DFT results

When Rb2CdSbH (P2_1/m, No. 11) is calculated with r2SCAN+rVV10, the hole effective mass along the b axis is 1.0 m0, the c-axis hole mass m_h,c is 2.4 m0 and the hole effective mass perpendicular to the bc plane is 38 m0. We ran r2SCAN+rVV10 on Li3Mg5GeBi3 (R3m, No. 160) and found that its m_h (∥ ab) is 0.33 m0 and its c-axis hole mass m_h,c is 0.77 m0. We ran r2SCAN+rVV10 on aspartic acid (C2/c, No. 15) and found that its hole effective mass m_h* at 10° from [100] is 1.6 m0 and its effective mass of holes at 10° to the ab-plane normal is 4.0 m0. We ran r2SCAN+rVV10 on C12H17NO3 (P-1, No. 2) and found that its m_h* at 16° from [110] is 46 m0. We ran r2SCAN+U on K3Ta2MoO9 (C2/m) and found that its m_h* at 19° from [10−1] is 1.0 m0 and its hole effective mass along the b axis is 1.2 m0. When ZnNiMnO4 (P4_122, No. 91) is calculated with r2SCAN+U, the m_h (∥ ab) is 1.3 m0. We ran r²SCAN on AgCuVO4 (I-4) and found that its m_h (∥ ab) is 2.6 m0 and its c-axis hole mass m_h,c is 13 m0. We ran r2SCAN+rVV10 on Ca2Ti2O5Br2 (I4/mmm) and found that its m_h (∥ ab) is 1.1 m0. We ran r2SCAN+rVV10 on CsTlI2 (P4/mmm, No. 123) and found that its m_h (∥ ab) is 0.76 m0 and its c-axis hole mass m_h,c is 2.6 m0. When Sr5Ru2N7 (P-1, No. 2) is calculated with r²SCAN, the m_h* at 7° from [1−10] is 3.8 m0, the m_h* at 19° from [110] is 5.2 m0 and the effective mass of holes at 13° to the ab-plane normal is 10 m0. We ran r2SCAN+U+rVV10 on Mn2VBr6 (C2/m, No. 12) and found that its hole effective mass along the b axis is 3.4 m0 and its m_h* at 22° from [101] is 9.7 m0. When CaRuF5 (P21/c) is calculated with r²SCAN, the c-axis hole mass m_h,c is 2.9 m0.